First-principles data

Within HSE06 on r2SCAN geometries, an O atom (bonded to 1 In and 3 Zn; 3.85 Å from the defect) at an O vacancy holding one H (charge -1; as H on metal; the missing O was bonded to 3 In and 1 Ga; nearest metals Ga at 1.5 Å, Zn at 1.9 Å, Ga at 2.2 Å, Zn at 3.2 Å and Ga at 3.3 Å) in InGaZnO4 in the amorphous state (remark: such values missed their lab check; a learned potential made the glass; metals trap two of the electrons, and in HSE06 such forms are almost never as stable as charge +1) is found to have a ¹⁷O quadrupole coupling C_Q (eQV_zz/h) of 1.43 MHz.